Simulation summary

Compound  Space group  Method  Remark  Relative energy E_rel (reference: Pnma structure) [meV per atom]
CaCO3  Ama2  SCAN  doubtful: it includes the strain energy of another functional's geometry  34.11